r²SCAN+SOC run on tetragonal BSe4Y5 in I4/m, No. 87 finished: DOS within ~0.4 eV of EF = 0.329 states/eV per atom
DFT (PBEsol) run on Fe5Co4Ni in P4/m, (110) surface, 8.8 Å film finished: γ_surf = 3.0 J m-2
HSE06 hybrid DFT run on rhombohedral PtTe in R-3m, No. 166, Ge(Pt), 1 out of 14 finished: DOS within ~0.4 eV of EF = 0.378 states/eV per atom
HSE06 hybrid DFT run on NiPdSn, (010)-oriented slab, approximately 9 Å thick, indexed in the ordered unit cell, with Au on the outermost Pd sites finished: E_vac − EF = 4.5 eV
r²SCAN+rVV10 run on α-O5V2 in Pmmn, No. 59, Mn(V), with 25% manganese finished: total spin moment ms of the cell = 2 Bohr magnetons, maximum local spin moment = 1.676 Bohr magnetons
r2SCAN meta-GGA run on Li5RuO4 in C2/m finished: maximum local spin moment = 2.267 Bohr magnetons
DFT (PBEsol) run on Au4InSn2Sb in Pmm2 finished: formation energy per atom = -0.2 eV/atom
HSE06 hybrid DFT run on tetragonal AsIn3P2 in P-4m2, No. 115, Sn(In) (site 2 of 3), 1 out of 24 finished: theoretical largest energy gap near the Fermi level = 0.773 eV, theoretical E_gap (HOMO-LUMO) = 0.000 eV
DFT (PBEsol) run on tetragonal Hf2Si in I4/mcm, No. 140, Pd(Hf), 1 out of 16 finished: DOS within ~0.4 eV of EF = 0.572 states/eV per atom
HSE06 hybrid DFT run on Au3Ag in I4/mmm, (100) surface, 8.1 Å film finished: E_vac − EF = 4.7 eV
r2SCAN meta-GGA run on (001)-oriented tetragonal O6Ta2Ti surface in P42/mnm, No. 136, 4.4 Å thick film finished: E_vac − E_VBM = 4.7 eV
HISS run on (100)-oriented tetragonal Pd2Y3 surface in P4/mbm, No. 127, 11.5 Å thick film finished: DOS within ~0.2 eV of EF = 0.777 states/eV per atom